Simulation summary

| formula | symmetry | case | theory | result |
|---|---|---|---|---|
| johannsenite (CaMnO₆Si₂) | - | double counting: following, bands: pbesol, kelvin: 600 | PBEsol+DMFT at 600 K, paramagnetic | paramagnet's largest lasting local moment along one axis by DMFT 4.85 μB; largest instantaneous local moment along one axis by DMFT 4.87 μB |
| Ti2O3 | I-42d | double counting: following, bands: r2scan, kelvin: 600 | r²SCAN+DMFT at 600 K, paramagnetic | paramagnet's largest lasting local moment along one axis by DMFT 0.94 μB; largest instantaneous local moment along one axis by DMFT 1.31 μB |
| perovskite lanthanum titanium trioxide | Pnma | - | r²SCAN+DMFT at 600 K, paramagnetic | paramagnet's largest lasting local moment along one axis by DMFT 0.89 μB |
| NiO | Fm-3m | double counting: fixed, kelvin: 600 | PBEsol+DMFT at 600 K with a fixed double counting, paramagnetic | paramagnet's largest lasting local moment along one axis by DMFT 1.80 μB; largest instantaneous local moment along one axis by DMFT 1.84 μB |
| Mg₅NaNi₂O₈ | Immm | double counting: following, bands: r2scan, kelvin: 600 | r²SCAN+DMFT at 600 K, paramagnetic | paramagnet's largest lasting local moment along one axis by DMFT 1.89 μB; largest instantaneous local moment along one axis by DMFT 1.92 μB |
| TiMo4Re2Se8 | P-1 | double counting: fixed, bands: r2scan, kelvin: 600 | r²SCAN+DMFT at 600 K with a fixed double counting, paramagnetic | paramagnet's largest lasting local moment along one axis by DMFT 1.65 μB; largest instantaneous local moment along one axis by DMFT 1.95 μB |
| V2SiO4 | Pnma | double counting: following, bands: r2scan, kelvin: 600 | r²SCAN+DMFT at 600 K, paramagnetic | paramagnet's largest lasting local moment along one axis by DMFT 2.95 μB; largest instantaneous local moment along one axis by DMFT 3.01 μB |